Calculated properties

R3m BaTiO₃ (112̄0) grown on P4₂/mnm SnO₂ (110), fit 4; r2SCAN+rVV10; interfacial work of separation: 1.70 J/m²; closest atomic contact across the interface: 2.02 Å; interface dipole: -1.51 eV
film of Tl₃Ni on amorphous HfO₂; r2SCAN with HSE06 band edges (remark: a learned potential made the glass; doubtful); hole injection barrier: 3.99 eV
film of SbY on amorphous Al₂O₃; r2SCAN (remark: a learned potential made the glass; this method failed a lab check: effective work function on HfO₂); effective work function: 3.48 eV
R3̄m Al₄C₃ (0001)/P6₃/mmc WSe₂ (0001) interface; r2SCAN+rVV10 with HSE06 band edges; valence band step from WSe₂ to Al₄C₃: 0.651 eV; conduction band step from WSe₂ to Al₄C₃: 1.38 eV
In₀.₂₅Al₀.₇₅As₀.₁₂₅Sb₀.₈₇₅/In₀.₆₈₇₅Ga₀.₃₁₂₅As₀.₅₆₂₅Sb₀.₄₃₇₅ heterostructure grown on GaSb(001); HSE06+SOC; conduction band step from In₀.₂₅Al₀.₇₅As₀.₁₂₅Sb₀.₈₇₅ to In₀.₆₈₇₅Ga₀.₃₁₂₅As₀.₅₆₂₅Sb₀.₄₃₇₅: -1.14 eV; valence band step from In₀.₆₈₇₅Ga₀.₃₁₂₅As₀.₅₆₂₅Sb₀.₄₃₇₅ to In₀.₂₅Al₀.₇₅As₀.₁₂₅Sb₀.₈₇₅: -0.0620 eV; calculated energy gap of In₀.₂₅Al₀.₇₅As₀.₁₂₅Sb₀.₈₇₅: 1.37 eV; calculated energy gap of In₀.₆₈₇₅Ga₀.₃₁₂₅As₀.₅₆₂₅Sb₀.₄₃₇₅: 0.178 eV
Fm3̄m Al (100)/Fm3̄m CaSe (100); r2SCAN+rVV10 with HSE06 band edges (remark: this method failed a lab check: a barrier's change between two metals on one substrate); electron injection barrier: 1.14 eV; hole injection barrier: 1.71 eV
P6₃cm YInO₃ (112̄0)/F4̄3m SiGe (110) interface; r2SCAN+rVV10 with HSE06 band edges; valence band step from SiGe to YInO₃: -2.56 eV; conduction band step from SiGe to YInO₃: 0.00755 eV
Ca₂Au₂Pb in P4/mbm; r2SCAN; B_0: 55 GPa
film of ScY on amorphous HfO₂; r2SCAN (remark: a learned potential made the glass); vacuum work function of the separated metal slab: 3.06 eV; W_sep (unrelaxed): 3.89 J/m²
PbTiO3/Ba0.5Sr0.5TiO3 on Ba0.5Sr0.5TiO3(001); a dielectric-dependent hybrid+SOC (remark: this method failed a lab check: barrier for electrons); conduction band step from PbTiO₃ to Ba₀.₅Sr₀.₅TiO₃: 0.0237 eV
Fm3̄m Ag (111)/P4̄3m Cu₃NbS₄ (110); r2SCAN+rVV10 with HSE06 band edges (remark: this method failed a lab check: a barrier's change between two metals on one substrate); electron injection barrier: 1.15 eV; hole injection barrier: 1.43 eV
Sr₄OS₃ in Pmn2₁; HSE06; calculated band gap E_g: 3.53 eV
NbSi₂ contact on InAs (001); r2SCAN with HSE06 band edges (remark: this method failed a lab check: a barrier's change between two contacts on one III–V crystal; this method failed a lab check: a barrier's change between two nitrides or other such compounds on Si or Ge); electron injection barrier: -0.328 eV; hole injection barrier: 0.577 eV
BaMg5Zn2 in Immm, (121) surface; r2SCAN; electron work function: 3.38 eV
I4̄2d CuBSe₂ (101)/F4̄3m AlP (110) interface; r2SCAN+rVV10 with HSE06 band edges; valence band step from AlP to CuBSe₂: 0.943 eV; conduction band step from AlP to CuBSe₂: 1.02 eV
Pnma GdScO₃ (001) grown on Pnma SrSnO₃ (001); r2SCAN+rVV10; interfacial work of separation: 3.34 J/m²; closest atomic contact across the interface: 2.06 Å; interface dipole: -0.262 eV